Computed values

PET-MAD-S 1.6 (machine-learned potential) predicts that HfTi7Si8 in Pm has a G<sub>Hill</sub> of 94.45 GPa, a polycrystalline Young's modulus (Hill) of 230.7 GPa, an isotropic Poisson ratio (VRH) of 0.221, an aggregate compressional wave velocity V<sub>P</sub> of 7.214 km s⁻¹, a transverse acoustic velocity v<sub>T</sub> in polycrystalline form of 4.315 km s⁻¹ and a Θ<sub>D</sub> (elastic) of 575.1 K.

GFN1-xTB (tight binding) gives Al<sub>3</sub>P<sub>2</sub>As in Imm2, #44 a G<sub>Hill</sub> of 35.39 GPa, a polycrystalline Young's modulus (Hill) of 90.76 GPa, an isotropic Poisson ratio (VRH) of 0.282, an estimated Vickers hardness (empirical correlation) of 5.344 GPa, an aggregate compressional wave velocity V<sub>P</sub> of 6.438 km s⁻¹ and a transverse acoustic velocity v<sub>T</sub> in polycrystalline form of 3.546 km s⁻¹.

Measurements on W (Im-3m) find a shear modulus of 150 GPa (approximate), a Young's modulus of 415 GPa (polycrystal, annealed, 99.5 wt% W), a C11 of 533 GPa (bcc), a C12 of 198 GPa (bcc, single crystal, 298 K), a C44 of 160.7 GPa (single crystal, 300 K, adiabatic) and a Poisson's ratio of 0.28 (wire). EAM (force field) predicts that W in Im-3m has a G<sub>Hill</sub> of 158.5 GPa, a polycrystalline Young's modulus (Hill) of 406.0 GPa, a c<sub>11</sub> of 514.8 GPa, a c<sub>12</sub> of 204.8 GPa, a c<sub>44</sub> of 160.9 GPa and an isotropic Poisson ratio (VRH) of 0.280.

SevenNet-l3i5 (machine-learned potential) predicts that Sr<sub>2</sub>H<sub>2</sub>ClBr in P4mm, #99 has a G<sub>Hill</sub> of 17.16 GPa, a polycrystalline Young's modulus (Hill) of 43.54 GPa, a c<sub>11</sub> of 67.80 GPa, a c<sub>12</sub> of 21.08 GPa, a c<sub>13</sub> of 24.39 GPa and a c<sub>33</sub> of 30.01 GPa.